DFT results

crystal; space group; method; remark; result
U2Fe3Ge; P6_3/mmc; BEEF-vdW; doubtful: a missing or small moment may come from starting with too little spin, or none; DOS near EF (about ±0.4 eV) 1.683 states/eV per atom
ZrRuCoGe; P-43m; r2SCAN meta-GGA; -; "DOS near EF (about ±0.4 eV) 0.242 states/eV per atom; spin polarisation in the vicinity of the Fermi level 89.14 %; largest single-site spin moment (m_max) 1.243 μB; relative energy E_rel (reference: F-43m ordering) -43.04 meV per atom"